DFT results

When 6-layer MoS$_{2}$ with stacking order AbA-CaC-AbA-BcB-CaC-AbA (sites lettered from the bottom, anions in capitals) is calculated with rev-vdW-DF2 (remark: not checked against measurements; this method probably binds layers somewhat too strongly), the interlayer E$_{bind}$ (per interface) is 22.66 meV/Å^2.

When a WSe$_{2}$ multilayer of 5 layers in the AbA BcB CaC BcB CbC stacking order (sites lettered from the bottom, anions in capitals) is calculated with optB86b-vdW (remark: not checked against measurements; sensitive to the choice of valence shells), the interlayer E$_{bind}$ (per interface) is 24.98 meV/Å^2.